Calculated properties

r²SCAN+rVV10 run on Ga₂Te₃ (gallium(III) telluride) (Cc, no. 9) finished: incompressibility = 31 GPa
HSE06 hybrid DFT run on LuCuZn₂Te₄ (R3m, no. 160) finished: n-type Fermi surface complexity factor Nv*K* from HSE06 = 6.4, HSE06 electron effective mass along the lightest direction = 0.34 m_0, me* (HSE06, heaviest direction) = 2.62 m_0, smallest HSE06 direct gap between the first and second conduction bands near the band edge = 1.33 eV, assured Fermi surface complexity factor for electrons from HSE06 = 6.4, assured electron DOS mass mde calculated with the HSE06 hybrid functional = 1.63 m_0
r2SCAN meta-GGA run on AlSn2NbO6 (R3) finished: G = 24 GPa, E = 57 GPa
r2SCAN meta-GGA run on CaAl₂GeO₆(110) surface (P2₁/c, no. 14) finished: E_vac − E_VBM = 7.31 eV